Simulation summary

## Pt2Ni (space group I4/mmm)
TASK results
magnetic moment: 0.58 μB/atom

## EuFCl (space group P4/nmm)
WC results
magnetic moment: 2.33 μB/atom

## CrSCl, free-standing 2D crystal
r2SCAN+rVV10 results
magnetic moment: 1.00 μB/atom

## NbCrB₃ (space group C2/m), 2:2 superlattice
optPBE-vdW results
magnetic moment: 0.08 μB/atom

## HfTiBr6 (space group P-31m)
r2SCAN+D3(BJ) results
remark: doubtful: the k-mesh, or the interpolation on it, may be too coarse
magnetic moment: 0.07 μB/atom

## L10 CoNi, 1:1 superlattice
r²SCAN results
magnetic moment: 1.28 μB/atom
experiment: CoNi (Fm-3m): saturation moment per atom 1.2 μB (extrapolated to 0 K and infinite field, magnetic induction)

## Nd₂InTl (space group P4/mmm)
PBEsol+SOC results
magnetic moment: 1.91 μB/atom

## TiCrMo2C2N2 (space group P3m1), 1 + 1 superlattice
r²SCAN results
magnetic moment: 0.10 μB/atom

## Fe₃Si (space group Pm3̄n)
HSE06 results
magnetic moment: 2.09 μB/atom
experiment: Fe3Si (D0_3, Fm-3m): saturation moment per atom 1.27 μB (6.5 K, bulk, prepared at 800 C)

## Co₃Ni₃Pt₂ (space group Pmmm), 1:1 superlattice
PBEsol results
magnetic moment: 1.01 μB/atom

## ordered Co₃Al₀.₅Ga₀.₅ (space group P4/mmm), 1:1 superlattice
MS-PBEl results
magnetic moment: 1.06 μB/atom

## MnSe (space group P6₃/mmc)
r²SCAN results
remark: not the ground state; doubtful: it relaxed to a cell whose proportions differ from the given one's by over 8%
magnetic moment: 2.50 μB/atom

## AmOBr (space group P4/nmm)
r²SCAN results
magnetic moment: 2.00 μB/atom

## VGeO₂ (space group R3̄m)
r²SCAN results
magnetic moment: 0.46 μB/atom

## U2BiSbTe2 (space group P21/m), 2 + 2 superlattice
r²SCAN results
magnetic moment: 0.95 μB/atom

## ordered FeCo₂Al₀.₅Ga₀.₅ (space group P4/nmm), 2:2 superlattice
PBEsol results
magnetic moment: 1.24 μB/atom

## Fe2GaGe (space group Fm-3m)
r²SCAN results
magnetic moment: 0.83 μB/atom

## TiVMo₂Se₄Te₄ (space group P3m1), 2:2 superlattice
HSE06 results
magnetic moment: 0.09 μB/atom

## ordered Zr₀.₅Ti₀.₅Mn₂ (space group F4̄3m)
PBEsol+SOC results
magnetic moment: 0.40 μB/atom

## Ta₂WFe (space group P4/mmm)
LDA results
magnetic moment: 0.12 μB/atom

## TiCrAu10 (space group Pmma), 2 + 2 superlattice
BLYP results
magnetic moment: 0.39 μB/atom

## 1T-MnSe₂
HSEsol results
magnetic moment: 1.00 μB/atom
experiment: MnSe2 (P-3m1): saturation moment per atom 1.3 μB (monolayer, film, approximate, MBE-grown on GaSe-seeded GaAs)

## Pt2NiGa (space group I4/mmm)
HSE06 results
magnetic moment: 0.37 μB/atom

## MnS₂ (space group P6₃/mmc)
rev-vdW-DF2 results
magnetic moment: 0.34 μB/atom